Ti3Mn4Cr (space group Im-3m, cubic)
functional: optB88-vdW
remark: doubtful: it includes the strain energy of another functional's geometry
ΔE_mix vs. Im-3m Ti3Cr5 and Im-3m Ti3Mn5: -81.52 meV/atom